At the r²SCAN level, the (21-30) surface of wurtzite GaN (space group P63mc) shows a surface energy of 1.96 J/m2. At the r²SCAN level, rhombohedral AlGaO3 (space group R32, rhombohedral) shows a bulk modulus of 246 GPa.